Simulation summary

[PBEsol on r2SCAN geometries] rhodium silicide (RhSi) (Pnma, #62), Sc dissolved, element-rich limits at μi = μi(pure element) or where a vacancy formation energy reaches zero, other compounds neglected (remark: the same calculation in r2SCAN missed its lab check; this route is in doubt): equilibrium Ea for Rh-vacancy-assisted diffusion from the ground-state site, Rh-rich = 7.42 eV, activation energy for Rh-vacancy-mediated diffusion at equilibrium under Si-rich conditions, referenced to the most stable site = 3.73 eV
[HISS] Al on Ga's site near the interface of amorphous Al2O3 on amorphous InGa3Zn2O8, 2.1 Å into the amorphous InGa3Zn2O8 from interface 1, at a site bonded to 4 O, Fermi level at the VBM of amorphous InGa3Zn2O8, against fcc Al and α-Ga (remark: one site in one model; a hybrid's energy for a metal is a doubtful reference; not checked against measurements): E^f (q = 0) = -2.87 eV
[rev-vdW-DF2] subsurface interstitial H under the stepped Rh(211) surface, 1.4 H atoms/nm², most stable site 2.15 to 4.3 Å deep: absorption energy per H atom with respect to H₂ gas (negative when exothermic) = 0.34 eV
[HSE06 hybrid DFT] substitutional N on an O site near the amorphous HfO₂/amorphous InGaZn₄O₇ interface, at a depth of 1.9 Å in amorphous InGaZn₄O₇ from interface 2, with 1 Ga, 1 In and 2 Zn nearest neighbors (remark: one site in one model; a metastable level; includes a wider rearrangement of the stack; not converged with the cell's size; this method missed its lab check; includes rebonding): total mass-weighted displacement, +1/0 = 31.8 amu^½ Å
[r2SCAN meta-GGA] amorphous oxide with a metal composition of In:Ga:Zn = 3:2:1, O atom (bonded to 2 In and 2 Ga; 2.54 Å from the defect) at an O vacancy (charge 0; the missing O was bonded to 2 In and 1 Ga; nearest metals In at 1.5 Å, In at 1.8 Å, Ga at 2.2 Å, In at 3.6 Å and Ga at 3.7 Å) (remark: not checked against measurements; a learned potential made the glass; the structure isn't a minimum in HSE06; with the core hole its sign may differ): initial-state O 1s binding energy relative to the average for oxygen in the defect-free film = 0.30 eV, initial-state oxygen 1s core-electron binding energy minus that of the same atom without the defect = 0.49 eV
[HSE06 hybrid DFT] rutile tin dioxide (P4₂/mnm, #136), osmium atom occupying a tin lattice site (OsSn), total spin moment of 1 μB in the +3 charge state and 0 μB in the +2 charge state (remark: such barriers missed their lab check, and real ones can be far lower): classical electron capture barrier at charge +3 from the configuration coordinate diagram = 1.29 eV, electron capture barrier from Marcus theory (initial charge state +3) = 1.36 eV, classical hole capture barrier at charge +2 from the configuration coordinate diagram = 0.13 eV, Eb (Marcus), hole capture, q = +2 = 0.13 eV
[B2GP-PLYP-D3(BJ)//ωB97X-D3(BJ)] gaseous NbPhF4, name: tetrafluoro(phenyl)niobium (remark: not checked against measurements): IP_vert = 9.76 eV, AIE = 9.34 eV, electron affinity at the fixed neutral geometry = 1.21 eV, adiabatic electron affinity = 1.81 eV, vertical detachment energy of the anion = 2.27 eV
[PBE0-D3(BJ)/SMD//B3LYP-D4] aqueous reaction HF + H16Ge10 (SMILES [GeH2]1[GeH]2[GeH2][GeH]3[GeH2][GeH]1[GeH2][GeH]([GeH2]2)[GeH2]3) → H17FGe10 (SMILES [F][GeH2][GeH]1[GeH2][GeH]2[GeH2][GeH2][GeH2][GeH]([GeH2]1)[GeH2]2), undissociated species, c = 1 mol/L, pure H2O as implicit solvent only (remark: checked against only a few measurements; the continuum hydrates HF too weakly): reaction free energy at 25 °C = 28.7 kJ/mol
[PBEsol on HSE06 geometries] 4H-silicon carbide, magnesium atom occupying a silicon lattice site adjacent to a phosphorus atom occupying a silicon lattice site (MgSi–PSi), 4H polytype, charge 0, spin 1/2, on the quasi-cubic site of Si and the quasi-cubic site of Si, about C1 symmetry, nucleus: Mg with 4 C at 2.06 to 2.19 Å, part of the defect, 2.19 Å from the atom with the most spin (remark: the isotropic part lacks core polarization): ²⁵Mg isotropic hyperfine coupling constant = 2.34 MHz, ²⁵Mg axial hyperfine parameter b (A∥ = a + 2b) = -2.44 MHz
[DD-PBE0 on HSE06 geometries] wurtzite AlN (P63mc), S on N's site next to a vacancy of N, charge -1, spin 1/2, about C1 symmetry, nucleus: S with 4 Al at 2.21 to 2.33 Å, part of the defect, 3.46 Å from the atom with the most spin (remark: the sign means little, as η is near 1): quadrupole coupling constant (QCC) eQV_zz/h for sulfur-33 = -3.14 MHz
[ωB97M-V with measured sublimation enthalpies and rev-vdW-DF2's formation energy of the solid] the reaction Ru(chd)(CO)3(g) + Al(C2H5)3(g) → RuAl(s) + chd(g) + 3 C2H4(g) + 3 CO(g) + 3/2 H2(g), chd: 1,3-cyclohexadiene (remark: this method missed its lab check): 298 K reaction enthalpy = 2.56 eV
[HSE06 hybrid DFT] polar orthorhombic (Pca21) HfO₂ with Y on 9.38% of the cation sites and V on 9.38% of the cation sites, stress-free, one Hf₂₆Y₃V₃O₆₄ SQS, monodomain, 1 = long axis, 3 = polarization direction with fluorite as the nonpolar reference (remark: not checked against measurements; the polar phase is strongly distorted): d33,f with in-plane substrate clamping, along c = -14.33 pm/V
[r2SCAN+rVV10] bare α-quartz SiO2(0001), closed by siloxane bridges, reaction Sn(NMe2)4 → Sn(NMe2)3* + NMe2* (dissociative adsorption), periodic surface cell, 1.44 nm² (remark: not checked against measurements): adsorption energy of the reactant before it reacts (negative values mean binding) = -0.66 eV
[RPBE on rescaled rev-vdW-DF2 geometries] subsurface P interstitial in Mo(100), 1.3 phosphorus atoms per nm², in the most stable of the sites lying 2.15 to 4.3 Å under the surface (remark: the same calculation in rev-vdW-DF2 missed its lab check on pure metals): solution energy of phosphorus with respect to gaseous PH₃ less 3/2 H₂ (exothermic negative) = 3.30 eV, relative energy (on-surface phosphorus taken as zero) = 6.22 eV
[HSE06 hybrid DFT] 2H-MoTe2 (P63/mmc), interstitial Mn (remark: a lower state may be missing; this method missed its lab check): maximum stable charge state, q_max = 1 e, q_min (lowest stable charge state) = -1 e
[r2SCAN on HSE06 geometries] c-boron nitride, carbon atom occupying a boron lattice site adjacent to a silicon atom occupying a boron lattice site (CB–SiB), net charge +1, electron spin 1/2, roughly Cs local symmetry (remark: this charge is never the stable one): combined contribution of all boron atoms to the net spin magnetisation = 0.17 electrons, combined contribution of all carbon atoms to the net spin magnetisation = 0.62 electrons, combined contribution of all nitrogen atoms to the net spin magnetisation = 0.20 electrons, combined contribution of all silicon atoms to the net spin magnetisation = 0.01 electrons
[LAK on r2SCAN geometries] amorphous oxide with a metal composition of In:Ga:Zn = 1:4:1, Zn atom (bonded to 4 O; 3.83 Å from the defect) at an O vacancy (charge 0; the missing O was bonded to 3 Ga and 1 Zn; nearest metals Ga at 1.4 Å, Ga at 1.8 Å, Ga at 2.4 Å, Zn at 2.5 Å and Ga at 3.7 Å) (remark: such values missed their lab check; a learned potential made the glass): ⁶⁷Zn quadrupole coupling constant (C_Q) = -29.6 MHz
[HSE06 ΔSCF on r2SCAN+rVV10 geometries] bare m-HfO₂(-111) surface, surface O atom (bonded to 2 Hf, and to Zr of the adsorbate; 0.1 Å above the adsorbate-free surface's top heavy atom) beside the adsorbed product of the step ZrCp(NMe2)3 → Zr(C5H5)(NMe2)2* + NMe2*, at a coverage of 0.76/nm² (remark: its lab check passed, but had no case like this; the product may have lower forms): EB(O 1s) (adsorbate-free surface E_vac = 0, calibrated to one experimental line) = 535.32 eV, ΔBE(O 1s) vs. the substrate peak = -0.16 eV
[r2SCAN meta-GGA] MoSi2 (I4/mmm), free-standing 2.94 nm thick (110) film, 13 atomic layers, with 5.6 O atoms/nm² adsorbed in an ordered layer on the top face, 300 K, current along [1-10] (remark: not checked against measurements): ballistic conductance divided by width (Gb/W) = 6.97 G₀/nm, G_ballistic/A = 0.183 ×10¹⁵ S/m², area-normalized ballistic conductance relative to bulk = 1.63, σ/σ_bulk (same constant τ) = 1.03, ballistic conductance normalized to the clean-film value in the same crystallographic direction = 0.866
[LAK with a full core hole on r2SCAN geometries] amorphous oxide with a metal composition of In:Ga:Zn = 1:3:6, O atom (neighbours Ga at 1.90 Å (which has 4 O), Zn at 2.02 Å (4 O), In at 2.10 Å (5 O), Zn at 2.41 Å (5 O); 2.47 Å from the defect) at an O vacancy (charge 0; the missing O was bonded to 1 In, 1 Ga and 2 Zn; nearest metals Zn at 1.6 Å, Zn at 1.7 Å, In at 2.2 Å, Ga at 2.4 Å and Zn at 2.8 Å), broadened by 1 eV, energy scale aligned to the experimental peak of ZnO (remark: not checked against measurements; a learned potential made the glass): cross section at the 1st of 2 maxima in the O K-edge NEXAFS spectrum = 0.87 Mb, cross section at the 2nd of 2 maxima in the O K-edge NEXAFS = 0.70 Mb
[r2SCAN meta-GGA] zinc blende gallium arsenide, oxygen atom occupying an arsenic lattice site adjacent to a silicon atom occupying an arsenic lattice site (OAs–SiAs), charge 0, Cs symmetry, local vibrational mode: the 5th highest of 6, mainly a stretch of Ga-Si: isotopic shift Δν in the harmonic approximation (³⁰Si relative to ²⁸Si at the Si atom of the defect) = -8.5 cm⁻¹
[r2SCAN+rVV10] few-layer MoS₂ (N = 6) with AbA BcB CaC BcB CaC BcB stacking, bottom-up stacking notation, uppercase anions: lattice parameter fixed to that of the isolated monolayer = 3.171 Å, electrostatic potential step Δφ across the slab (vacuum above minus below) = -55.7 mV, perpendicular 2D polarization P⊥ (positive from bottom to top) = -0.493 pC/m
[DD-RSH-CAM] ScAl7N8 (Cm), vanadium (V, which isn't a vacancy) on Al's site, an ordered alloy, on the 2a site with 4 N neighbours at a mean 1.91 Å (remark: this method missed its lab check on levels): emission FWHM at 300 K for electron capture in charge state +1 = 0.71 eV
[PBEsol on r2SCAN geometries] TiSi2 (Cmcm), Hf migration by the vacancy mechanism, on Ti's site, paired with a vacancy of Ti, axes a < c < b (remark: not checked against measurements; activation energies built on it missed their lab check): activation energy for migration in the [001] direction = 5.73 eV, upper estimate of the hopping barrier for two-dimensional migration within the (010) plane = 6.41 eV, highest saddle-point energy for solute jumps, relative to the most stable solute–vacancy pair = 5.40 eV
[optB88-vdW//rev-vdW-DF2] N₂H₄* dissociation into NH₂NH* + H* on the Ir(211) surface at an acac coverage of 1.6 nm⁻², 1.82 nm² cell, acac: acetylacetonate (remark: not checked against measurements; the layer rearranges into a higher form than its reference, and a lower one may exist; the layer has a lower arrangement that the search missed; the search may have missed a lower arrangement of the layer): ΔE_rxn (species adsorbed separately) = -0.27 eV
[RPBE] aluminum arsenide (AlAs) (F-43m, #216), relaxed [111] tensile loading at a fixed hydrostatic pressure of −2 GPa, stress and strain measured from equilibrium at that pressure: σ_true at 15% tensile strain = 9.80 GPa, σ_true at 16.2% tensile strain = 9.65 GPa, σ_true at 17.5% tensile strain = 9.30 GPa
[PBEsol ΔSCF on r2SCAN+rVV10 geometries] p(2×2) asymmetric-dimer phase of clean Si₀.₅Ge₀.₅(100), C atom (in C4H12NSi; bonded to 3 H and N; one of 2 alike) of reacted SiMe2(NMe2)2 (split into C4H12NSi (on Ge and Si) and C2H6N (on Si)), at a coverage of 0.82/nm² (remark: not checked against measurements; one random arrangement of the alloy; other products may be lower): C 1s CLS (ref.: C bonded to 3 H and 1 N in BDMADMS gas) = -0.22 eV
[rev-vdW-DF2] fluorinated rutile GeO2(110), with 5.6 terminal F and 5.6 bridging F per nm², band of the symmetric Ge-F stretch of F bonded to two Ge (6 modes per cell), supercell cross-section 1.1 nm² (remark: such values missed their lab check in r2SCAN+rVV10): intensity-weighted average harmonic wavenumber = 515 cm⁻¹
[r2SCAN ΔSCF on HSE06 geometries] overlayer of Al₂O₃ on (001)-oriented In₀.₅Ga₀.₅As terminated by arsenic atoms, O atom (bonded to 3 Al at 1.82 to 1.90 Å; 2.4 Å from the defect's centre; 3.5 Å into the amorphous Al2O3 from the interface) at an O vacancy (charge 0; 2.8 Å into the amorphous Al2O3 from the interface) in a stack (remark: atoms' shifts narrowly missed their lab check; one small model of the interface; the alloy is an ordered stand-in): core-level shift (CLS) of O 1s from its mean binding energy inside the pristine (defect-free) amorphous Al₂O₃ = 0.41 eV
[DFT-LDA] wurtzite GaN with Mg on 8.33% of the cation sites and Si on 8.33% of the cation sites, (0001) film at +2% biaxial strain, one quasi-random Ga40Mg4Si4N48 cell, lowest unconstrained path found for polarization reversal in 48 formula units (remark: not checked against measurements): polarization switching barrier = 97.5 meV per formula unit
[HSE06 on r2SCAN geometries] amorphous oxide with a metal composition of In:Ga:Zn = 2:1:2, O atom (bonded to 3 In; 3.87 Å from the defect) at an O vacancy with one H 3.5 Å away (charge -1; as H on metal; the missing O was bonded to 1 In, 1 Ga and 1 Zn; the metals nearest to the vacant site are Zn at 1.7 Å, In at 1.9 Å, In at 2.4 Å, Zn at 3.3 Å and In at 3.4 Å) (remark: such values missed their lab check; a learned potential made the glass; it may ionize in a larger cell; metals trap two of the electrons, and in HSE06 such forms are almost never as stable as charge +1): C_Q(¹⁷O) = -2.82 MHz
[PBEsol ΔSCF on r2SCAN+rVV10 geometries] clean (111) surface of palladium, C atom (bonded to 2 H, C and S) of intact adsorbed EtSH, at a coverage of 0.95/nm² (remark: not checked against measurements): core-level C 1s binding-energy shift (relative to C bonded to 2 H, C and S in gaseous EtSH, after adding the adsorbate-free surface's work function) = -1.27 eV